Compound  Symmetry  Functional  Largest spin moment within a sphere [μB]
Zr2CoP  P21/m  DFT (r2SCAN)  0.82